DFT results

According to PET-OMat-S (machine-learned potential), Ba3ZrTi2O9 (space group P4/mmm) (+4.5% shear strain between [100] and [001]) has an E_strained − E_unstrained of 9.059 meV/atom and a stress in shear of 4.673 GPa.
At the GFN1-xTB (tight binding) level, hexagonal BN (-0.8% uniaxial deformation along [11-20]) shows an E_strained − E_unstrained of 1.433 meV/atom and a σ (uniaxial, tension positive) of -6.312 GPa.
According to MACE-MPA-0 (machine-learned potential), HfZr2Cr (space group Pmmm) (-3% biaxial strain in the (010) plane) has an E_strained − E_unstrained of 15.16 meV/atom and an average of the two in-plane principal stresses (tension taken as positive) of -3.926 GPa.
At the PBE+D3(BJ) level, ordered CuGa0.5In0.5Se2 (space group No. 82) ((001) in-plane biaxial strain of +2.4%) (remark: doubtful: it includes the strain energy of another functional's geometry) shows an E_strained − E_unstrained of 2.671 meV/atom.
According to PBEsol, InSc2AlN4 (space group P-4m2) (+1.5% biaxial strain in the (001) plane) has an E_strained − E_unstrained of 1.807 meV/atom and an average of the two in-plane principal stresses (tension taken as positive) of 1.363 GPa.
According to SevenNet-0 (machine-learned potential), W2CoNi (space group No. 47) (ε_biax = +2.25% in the (001) plane, all other strains zero) has an E_strained − E_unstrained of 22.77 meV/atom and an average of the two in-plane principal stresses (tension taken as positive) of 11.63 GPa.
At the r2SCAN level, Au2BiScO4 (space group No. 164) ((0001) in-plane biaxial strain of +1.5%) shows an E_strained − E_unstrained of 2.554 meV/atom and an average of the two in-plane principal stresses (tension taken as positive) of 1.914 GPa.
According to LDA, ordered Sn0.25Ge0.75 (space group No. 156) (-1.2% uniaxial deformation along [0001]) has an E_strained − E_unstrained of 1.479 meV/atom and a σ (uniaxial, tension positive) of -1.432 GPa.